DFT results

crystal  symmetry  method  density of states within about 0.2 eV of the Fermi level [states/eV per atom]
AuSbTe  C2/m  DFT-LDA  0.277
Al4SbSe3  I4/mmm  r2SCAN+SOC  0.345